* elementary step CH3CH2OH* → CH3CHOH* + H* on CO-covered Ir(111) with 7.8 preadsorbed CO per nm², A = 1.03 nm²: RPBE//rev-vdW-DF2 (remark: the layer rearranges into a higher form than its reference, and a lower one may exist) reverse activation barrier from the separately adsorbed products 0.72 eV, energy of the transition state relative to the gas-phase reactant 2.11 eV, energy of the transition state less that on the clean surface, both relative to the gas 1.39 eV
* amorphous 2:3:1 indium-gallium-zinc oxide, In atom (with a share of the trapped electrons; neighbours O at 2.08, 2.11 and 2.18 Å; nearest metal Ga at 2.71 Å; 1.66 Å from the defect) at an O vacancy (charge 0; the missing O was bonded to 2 In and 1 Ga; nearest metals Ga at 1.5 Å, In at 1.7 Å, In at 2.5 Å, Ga at 2.8 Å and Zn at 3.1 Å): LAK ΔSCF on r2SCAN geometries (remark: not checked against measurements; a learned potential made the glass) core-level In 3d binding-energy shift (relative to its element's mean in the defect-free film) -0.31 eV